Computed values

With DFT-r2SCAN, we obtain for NbRhP (Pnma, orthorhombic) a density of states within about 0.4 eV of the Fermi level of 0.582 states/eV per atom, a shear modulus (Hill average) of 89.68 GPa, a Young's modulus (Hill average) of 239.9 GPa, a Poisson's ratio (Hill average) of 0.338, a longitudinal speed of sound in a polycrystal of 6.429 km/s and a transverse speed of sound in a polycrystal of 3.183 km/s. Calculations on CaPtPdGa2 (I-4m2, tetragonal) with DFT-HSE06 yield a density of states within about 0.4 eV of the Fermi level of 0.408 states/eV per atom. Calculations on a neutral zirconium vacancy (next to 4 Co and 3 Si) in Zr2CoSi (Pmc2_1, orthorhombic) (simulation box of 32 atoms) with DFT-HSE06 yield a density of states within about 0.4 eV of the Fermi level of 0.582 states/eV per atom. Calculations on Cl substituting for Se (next to 2 Nb and 1 Rh) in RhNbSe2Te2 (Pm) (1 in 8) with DFT-r2SCAN yield a density of states within about 0.4 eV of the Fermi level of 0.268 states/eV per atom. Calculations on zinc incorporated on the gold sublattice in Ba2AuCu (Pmc2_1, orthorhombic) (1 in every 8 substituted) with optB88-vdW yield a density of states within about 0.4 eV of the Fermi level of 0.652 states/eV per atom. With rVV10, we obtain for Hf2ZrNbN4 (R-3m, rhombohedral) (remark: doubtful) a density of states within about 0.4 eV of the Fermi level of 0.353 states/eV per atom. With LAK, we obtain for ordered ZrTe2.5S0.5 (Pm, monoclinic) a density of states within about 0.4 eV of the Fermi level of 0.171 states/eV per atom. Calculations on RhAuCu2 (P4/mmm) with optB88-vdW yield a density of states within about 0.4 eV of the Fermi level of 0.924 states/eV per atom. Calculations on Cu4Zn3 (C2/m, monoclinic) with DFT-r2SCAN yield a density of states within about 0.4 eV of the Fermi level of 0.259 states/eV per atom. Calculations on silver incorporated on the palladium sublattice (site 1 of 4) in Pt3Pd7 (P-1, triclinic) (1 in every 21 substituted) with DFT-HSE06 yield a density of states within about 0.4 eV of the Fermi level of 1.129 states/eV per atom. Calculations on lead incorporated on the titanium sublattice in FeB-type TiB (Pb doping level: 25%) with DFT-r2SCAN yield a density of states within about 0.4 eV of the Fermi level of 0.330 states/eV per atom. With DFT (LDA), we obtain for a neutral Ba vacancy in BaPtZn4 (Pmma) (24-atom cell) a density of states within about 0.4 eV of the Fermi level of 0.453 states/eV per atom.